Simulation summary

Within DFT (r2SCAN), dilute-limit V incorporation in trigonal Hf6C2N3 in P-31m, #162 is found to have a solution energy of V relative to its pure element of 1.34 eV, a solution energy of V at the solubility limit of 1.48 eV and a ΔV per V atom of -6.1 Å^3.